Simulation summary

When V<sub>8</sub>WGe (space group P2/m) is calculated with r2SCAN, harmonic, the lowest Γ-point optical phonon frequency (r2SCAN, negative if imaginary) is 104 cm⁻¹, the r2SCAN wavenumber of the highest optical mode at Γ excluding the non-analytical term is 297 cm⁻¹, the min. cell-doubling phonon freq. (r2SCAN, imaginary as negative) is 62 cm⁻¹, the r2SCAN imaginary soft-mode frequency (most negative value, 0 if none) is 0 cm⁻¹, the max. phonon freq. (r2SCAN) is 309 cm⁻¹ and the ⟨ω<sub>ph</sub>⟩ (r2SCAN) is 208 cm⁻¹.

When Sr<sub>2</sub>MoOS<sub>3</sub> (space group P-1) is calculated with r2SCAN, the ρ is 4.06 g/cc, the E<sub>compound</sub> − E<sub>competing</sub> phases is 99 meV per atom, the crystal binding energy relative to isolated atoms is 4.98 eV atom⁻¹ and the N(E<sub>F</sub>) is 0.11 per eV per atom.

We ran r2SCAN+U on LaMnF<sub>6</sub> (space group P2<sub>1</sub>/c) and found that its ρ is 4.73 g/cc and its E<sub>compound</sub> − E<sub>competing</sub> phases is 25 meV per atom.

We ran r2SCAN on Mg<sub>3</sub>TaO<sub>5</sub> (space group Pmma) and found that its ρ is 5.70 g/cc, its E<sub>compound</sub> − E<sub>competing</sub> phases is 110 meV per atom and its crystal binding energy relative to isolated atoms is 5.91 eV atom⁻¹.